Calculated properties

rev-vdW-DF2 predicts that Se1 Sn2 Te3 (P3m1) (on the lattice of Mo2SeTe3) has a mean distance to the nearest neighbour of 2.956 Å and a mean distance from the Sn site to its 6 nearest neighbours of 2.990 Å.
PBEsol predicts that CdSnO3 (cadmium metastannate) (R-3) (on the lattice of MnSnO3) has a mean distance to the nearest neighbour of 2.041 Å and a mean distance from the Cd site to its 6 nearest neighbours of 2.263 Å.
PBEsol gives Ge7 Pb5 (Cm) (on the lattice of Sn5Ge7) a mean distance to the nearest neighbour of 2.677 Å and a mean distance from the Pb site to its 4 nearest neighbours of 3.076 Å.
PBEsol predicts that GeSi2 (Cm) (+2% uniaxial strain along [100], other dimensions held) has a mean distance to the nearest neighbour of 2.381 Å, a shortest distance from Ge to its first shell of neighbours of 2.404 Å and a longest distance from Ge to its first shell of neighbours of 2.490 Å.
PBEsol gives rutile nickel difluoride (+3% biaxial strain in the (001) plane, other dimensions held) (remark: doubtful) a mean distance to the nearest neighbour of 2.006 Å, a shortest distance from Ni to its first shell of neighbours of 2.006 Å and a longest distance from Ni to its first shell of neighbours of 2.031 Å.
PBE predicts that a nanosheet of MoO3 (molybdic oxide) (-1.6% biaxial strain in its plane) has a mean distance to the nearest neighbour of 1.764 Å, a height between the outermost atoms of 6.541 Å, a shortest distance from Mo to its first shell of neighbours of 1.680 Å and a longest distance from Mo to its first shell of neighbours of 2.130 Å.
LDA gives a sheet of TiSSe a mean distance to the nearest neighbour of 2.421 Å, a height between the outermost atoms of 2.962 Å, a lattice constant a of 3.373 Å and a mean distance from the Ti site to its 6 nearest neighbours of 2.449 Å.
PBEsol predicts that Lu1 O8 Ta2 Y1 (C2) (on the lattice of LaYTa2O8) has a mean distance to the nearest neighbour of 1.978 Å and a mean distance from the Lu site to its 8 nearest neighbours of 2.390 Å.
PBEsol gives Bi1 O6 Sc1 Sr2 (C2/c) (on the lattice of Sr2ScTaO6) a mean distance to the nearest neighbour of 2.136 Å and a mean distance from the Bi site to its 6 nearest neighbours of 2.062 Å.
PBE predicts that MnCo2Ni (Pmma) (+2% uniaxial strain along [010], other dimensions held) has a mean distance to the nearest neighbour of 2.482 Å, a shortest distance from Mn to its first shell of neighbours of 2.474 Å and a longest distance from Mn to its first shell of neighbours of 2.532 Å.
PBEsol predicts that FeSi (P213) (on the lattice of RuSi) has a mean distance to the nearest neighbour of 2.341 Å and a mean distance from the Fe site to its 13 nearest neighbours of 2.684 Å.
PBEsol gives Al1 N2 Ti1 (I-42d) (on the lattice of InAlN2) a mean distance to the nearest neighbour of 2.006 Å and a mean distance from the Ti site to its 4 nearest neighbours of 2.053 Å.
PBEsol gives a nanosheet of Sc2 Se2 Te1 a mean distance to the nearest neighbour of 2.678 Å, a height between the outermost atoms of 6.440 Å, a lattice constant a of 3.934 Å and a mean distance from the Sc site to its 6 nearest neighbours of 2.799 Å.
PBEsol gives Mg4Zn3O7 (R3m) (+1% biaxial strain in the (0001) plane, other dimensions held) a mean distance to the nearest neighbour of 2.126 Å, a shortest distance from O to its first shell of neighbours of 2.113 Å and a longest distance from O to its first shell of neighbours of 2.152 Å.
PBEsol gives a sheet of SnCdSSe a mean distance to the nearest neighbour of 2.558 Å, a height between the outermost atoms of 2.713 Å, a lattice constant a of 4.158 Å, a lattice constant b of 4.299 Å and a mean distance from the Cd site to its 3 nearest neighbours of 2.526 Å.
PBE predicts that As3 Bi1 Ni4 (Pmm2) (-1.5% uniaxial strain along [100], other dimensions held) has a mean distance to the nearest neighbour of 2.449 Å, a shortest distance from As to its first shell of neighbours of 2.391 Å and a longest distance from As to its first shell of neighbours of 2.745 Å.